DFT results

## a-SiO₂ (4.1 OH/nm²), reaction O-[C3H9Si]* + MoO2Br2 → O-MoOBr2(O[C3H9Si])* at a full inhibitor layer of (dimethylamino)trimethylsilane (bound by SiMe3(NMe2) + H* → SiC3H9* + C2H7N; 2.8 per nm²), surface cell area 1.45 nm²
r2SCAN+rVV10 results
remark: not checked against measurements; one patch of a glass that a learned potential made; the slab has a lower form
transition-state energy (relative to the separated reactants): 1.12 eV
activation barrier (from the adsorbed state): 1.59 eV
reaction energy (from the separated reactants to the adsorbed products): -0.31 eV